First-principles data

At the revPBE level, Zn2SeTe in P-6m2 (remark: doubtful: it includes the strain energy of another functional's geometry) shows a formation energy from the elements of -0.23 eV atom⁻¹.
According to rev-vdW-DF2, InB3N2As2 in P3m1 has a formation energy from the elements of 0.69 eV atom⁻¹.
According to LDA, TiNb₃O₈ in P2/m, No. 10 (-1.5% strain applied along the [001] axis) has a D(E) averaged from about 0.4 eV below to about 0.4 eV above E_F of 0.469 states/eV per atom.
According to PBE, Mn₃Nb₃Li₄Te₂O₁₆ in Cm, No. 8 (remark: not the ground state) has a maximum atom-resolved spin moment of 3.978 μB.
According to PBEsol, Al₂Ni₃Mn in P4/mmm, No. 123 has a unit-cell parameter a of 2.883 Å, a c of 8.483 Å, a theoretical density of 6.712 g/cm³ and a mean nearest-neighbor separation of 2.476 Å.
According to MS2, B₂AlP₂As in P3m1, No. 156 has a hole effective mass (harmonic mean over directions) of 0.375 m_e.
At the LAK level, SnMgO₂ in P2₁/m, No. 11 (-1% strain applied along the [010] axis) shows an average volume per atom of 16.7 Å^3/atom.
According to PW91, CuPt-ordered Ga₀.₅Al₀.₅As in R3m, No. 160 ((0001)-plane biaxial strain: +2%) has a calculated smallest valence-to-conduction band gap at the same k-point of 0.290 eV.
At the revPBE level, ordered Sn₀.₅Si₀.₅O₂ in F-43m, No. 216 (remark: doubtful) shows a hole effective mass (harmonic mean over directions) of 2.214 m_e.
At the PBEsol level, MgO (uniaxially strained by +3% along [111], zero transverse strain) shows an electron effective mass m* of 0.33 m_e.
At the MACE-MPA-0 (machine-learned potential) level, Pb₂Sr₂As₃Cl₃ in Cm, No. 8 shows an average volume per atom of 30.4 Å^3/atom.
In the lab, GeS2 (orthorhombic, Fdd2) shows a density of 2.94 g/cm³ (single crystal). At the PBE+D3(BJ) level, GeS₂ in Pa-3, No. 205 shows a theoretical density of 4.278 g/cm³, a mean nearest-neighbor separation of 2.442 Å, a unit-cell parameter a of 5.966 Å and a minimum distance from Ge to any other atom of 2.442 Å.